Computed values

K2MnSi4O10 [P-1] by r2SCAN+U -> magnetic moment at the Mn site 4.13 μ_B
Tl3AmS3 [P21/m] by r2SCAN+rVV10 -> magnetic moment at the Am site 5.86 μ_B
Cu2SbBr6 [C2/m] by r2SCAN+U+rVV10 -> magnetic moment at the Cu site 0.22 μ_B
Cm2CCl2 [P-3m1] by r2SCAN+rVV10 -> μ_Cm 6.59 μ_B, magnetic moment at the C site -0.23 μ_B